{"compound": "homoepitaxial Ir adatom on fcc Ir(100)", "system": "in a larger cell of 175 sites, ideal cut", "method": "RPBE", "remark": "not checked against measurements", "formation energy (against the bulk) [eV]": 0.65}
{"compound": "N_O in amorphous Ga-Zn oxide (Ga:Zn = 1:1)", "system": "at an O site originally bonded to Ga at 1.91 Å, Zn at 1.98 Å, Zn at 2.00 Å, Zn at 2.02 Å, Fermi level at the conduction band minimum, against ½N2 and ½O2", "method": "DFT-r2SCAN", "remark": "a learned potential made the glass; not checked against measurements, and a related check on crystals missed; one site in one model", "formation energy (charge +1) [eV]": 5.44, "formation energy (charge -1) [eV]": 4.05}
{"compound": "amorphous In2O3 with one O atom replaced by F", "system": "at an O site originally bonded to In at 2.09 Å, In at 2.10 Å, In at 2.17 Å, Fermi level at the conduction band minimum, against ½F2 and ½O2", "method": "DFT-HSE06", "remark": "a learned potential made the glass; not checked against measurements; one site in one model", "formation energy (charge +1) [eV]": -1.70, "formation energy (charge -1) [eV]": 0.79}
{"compound": "IrCp adsorbed on Al/Ir-terminated IrAl(110)", "method": "RPBE//rev-vdW-DF2", "remark": "the same calculation in rev-vdW-DF2 missed its lab check", "formation energy (against Ir(s), CH4(g) and H2(g)) [eV]": 6.50}
{"compound": "CCHC(C)CO/Ru(10-11)", "method": "r2SCAN+rVV10//rev-vdW-DF2", "remark": "the same calculation in rev-vdW-DF2 missed its lab check", "formation energy (against CH4(g), H2O(g) and H2(g)) [eV]": 6.01}
{"compound": "CH3CH(CH3)NCH adsorbed on Ni/Si-terminated NiSi(111)", "method": "rev-vdW-DF2", "remark": "this method missed its lab check", "formation energy (against CH4(g), NH3(g) and H2(g)) [eV]": 2.38}
{"compound": "SiCl2OH on a tetragonal MoSi2(110) surface terminated by both Mo and Si atoms", "method": "optB88-vdW//rev-vdW-DF2", "remark": "the same calculation in rev-vdW-DF2 missed its lab check; some starts fell apart, so it may be short-lived", "formation energy (against H2O(g), SiH4(g), HCl(g) and H2(g)) [eV]": -4.04}
{"compound": "Al(N(CH3)2)2Cp adsorbed on Al/Ni-terminated NiAl(110)", "method": "RPBE//rev-vdW-DF2", "remark": "the same calculation in rev-vdW-DF2 missed its lab check", "formation energy (against Al(N(CH3)2)2Cp(g)) [eV]": -0.37, "formation energy (against Al(s), CH4(g), NH3(g) and H2(g)) [eV]": 10.59}
{"compound": "oxygen vacancy near the a-HfO2/a-InGaZn4O7 interface", "system": "1.0 Å into the amorphous HfO2 from interface 1, at a site bonded to 2 Hf + 1 Zn, Fermi level at the VBM of amorphous InGaZn4O7, against O2 molecules", "method": "DFT-HSE06", "remark": "one site in one model; a charge may be bound only by the small cell; not checked against measurements", "formation energy (charge +1) [eV]": 2.63}
{"compound": "NH2NH on NH-precovered Rh(111) (4.0 NH/nm²)", "system": "1.01 nm² cell", "method": "optB88-vdW//rev-vdW-DF2", "remark": "the same calculation in rev-vdW-DF2 missed its lab check on clean surfaces", "formation energy (against NH3(g) and H2(g)) [eV]": 0.96, "change in adsorption energy from the clean surface (positive if weaker) [eV]": 0.49}
{"compound": "Al(CH3) adsorbed on Al-terminated RuAl(100)", "method": "RPBE//rev-vdW-DF2", "remark": "the same calculation in rev-vdW-DF2 missed its lab check", "formation energy (against Al(s), CH4(g) and H2(g)) [eV]": 1.39}
{"compound": "near-interface O vacancy in SiO2/4H-SiC(11-20)", "system": "2.0 Å into the amorphous SiO2 from interface 1, at a site bonded to 2 Si, Fermi level at the VBM of 4H-SiC, against O2 molecules", "method": "HISS", "remark": "one site in one model; not checked against measurements", "formation energy (charge +2) [eV]": 5.41, "formation energy (charge +1) [eV]": 5.56, "formation energy (charge 0) [eV]": 5.75}